Computed values

[optB86b-vdW+SOC] tetragonal BaMn2SbAs in I4mm (remark: not the ground state): mean density of states in a window of roughly ±0.2 eV centred on E_F = 0.720 states/eV per atom, maximum atom-resolved spin moment = 2.084 μB, maximum absolute m_orb over all atomic sites = 0.034 μB